Computed values

HSE06 ΔSCF on r2SCAN+rVV10 geometries predicts that a surface Zn atom (bonded to 3 O, and to F of the adsorbate; 1.4 Å below the adsorbate-free surface's top heavy atom) beside reacted NF3 (split into FNO (with O from the slab, with no bond to the surface), F (on Ga and Zn) and F (on Ga)) on amorphous InGaZnO4 with 6.9 OH per nm² (coverage 0.86 per nm²) (remark: its lab check passed, but had no case like this; one small patch, and a learned potential made the glass; the surface is metastable, as it has a lower form; other products may be lower) has a Zn 2p3/2 relative binding energy (substrate line set to zero) of 0.81 eV.
RPBE ΔSCF on r2SCAN+rVV10 geometries gives a Zn atom (bonded to 4 O) of gaseous bis(acetylacetonato)zinc (Zn(acac)2) (single molecule in vacuum) (remark: its lab check passed, but lacked some of these elements) a core-level Zn 2p3/2 binding-energy shift (relative to Zn bonded to 2 C in gaseous ZnMe2) of -1.65 eV.
PBEsol ΔSCF on r2SCAN+rVV10 geometries gives a surface Zn atom (bonded to 5 O; 1.2 Å below the adsorbate-free surface's top heavy atom; one of 2 alike) beside the adsorbed product of the step OH* + EtSH → SEt* + H2O on hydroxylated wurtzite ZnO(0001) surface with 5.6 OH per nm² in bridge sites (adsorbate coverage of 0.92 per nm²) (remark: its lab check passed, but had no case like this; the slab has an unscreened polarization field; the slab's own field lowers the top's lines by roughly 0.2 eV against the substrate's; the product may have lower forms) a Zn 2p3/2 relative binding energy (substrate line set to zero) of 0.09 eV.
PBEsol ΔSCF on r2SCAN+rVV10 geometries predicts that a Zn atom (in C2H7HfO3Zn; bonded to 2 O and C) of the adsorbed product of the step Hf-O-H* + ZnEt2 → Hf-O-ZnEt* + C2H6 (earlier: HfCl4 binds at O-H and loses Cl as HCl, then H2O replaces the grafted group's Cl with OH, releasing HCl (three times)) on α-cristobalite SiO₂(101) surface with 4.9 single silanol groups per nm² (adsorbate coverage of 0.61 per nm²) (remark: not checked against measurements; the product may have lower forms) has a core-level Zn 2p3/2 binding-energy shift (relative to Zn bonded to 2 C in gaseous ZnEt2) of -0.32 eV.
r2SCAN ΔSCF on r2SCAN+rVV10 geometries gives a Zn atom (in C2H5Zn; bonded to C, and to 3 Mo of the surface) of reacted ZnEt2 (split into C2H5Zn (on Mo) and C2H5 (on Mo)) on Mo(110), with half a layer of O in threefold hollows (2×1) (coverage 0.89 per nm²) (remark: not checked against measurements; other products may be lower) a core-level Zn 2p3/2 binding-energy shift (relative to Zn bonded to 2 C in gaseous ZnEt2, after adding the adsorbate-free surface's work function) of -1.93 eV, an initial-state part of the Zn 2p3/2 shift (relative to Zn bonded to 2 C in gaseous ZnEt2, after adding the adsorbate-free surface's work function) of 1.08 eV and a final-state (screening) part of the Zn 2p3/2 shift (relative to Zn bonded to 2 C in gaseous ZnEt2, after adding the adsorbate-free surface's work function) of -3.01 eV.
PBEsol ΔSCF on r2SCAN+rVV10 geometries predicts that a Zn atom (in C2H5Zn; bonded to C, and to 3 N and Si of the surface) of reacted ZnEt2 (split into C2H5Zn (on N and Si) and C2H5 (on Si)) on pristine β-Si₃N₄(0001) (adsorbate coverage of 0.67 per nm²) (remark: not checked against measurements; the surface is metastable, as it has a lower form; other products may be lower; less sure, as electrons probably drifted into a level that the hole pulls down) has a core-level Zn 2p3/2 binding-energy shift (relative to Zn bonded to 2 C in gaseous ZnEt2) of -0.01 eV.